compound & space group & system & theory & remark & result \\
\hline
scandium chloride & R$\bar{3}$ & - & r²SCAN+rVV10 & - & hole mass (harmonic mean over directions) 1.528 m_e \\
Hg$_{2}$Ge$_{2}$N$_{3}$Cl$_{3}$ & R3 & - & r²SCAN+D3(BJ) & - & hole mass (harmonic mean over directions) 0.763 m_e \\
Ge$_{5}$SSe$_{2}$Te$_{2}$ & P1 & - & r²SCAN & - & hole mass (harmonic mean over directions) 0.501 m_e; energy relative to the Cm order with 0% unlike pairs -2.146 meV/atom \\
Ga2SeS & - & sheet & r²SCAN & doubtful & hole mass (harmonic mean over directions) 3.726 m_e \\
tungsten triselenide & P2$_{1}$/c & - & LDA & - & hole mass (harmonic mean over directions) 0.601 m_e \\
ordered Sc$_{0.5}$In$_{0.5}$N & R$\bar{3}$m & - & r²SCAN & - & hole mass (harmonic mean over directions) 0.423 m_e \\
Cd3TeO6 & P21/c & +3% biaxial strain in the (010) plane & GGA-PBEsol & - & hole mass (harmonic mean over directions) 2.316 m_e; mean in-plane stress, positive in tension 4.977 GPa \\
β-Y2Si2O7 & C2/m & - & SCAN & doubtful & hole mass (harmonic mean over directions) 2.485 m_e \\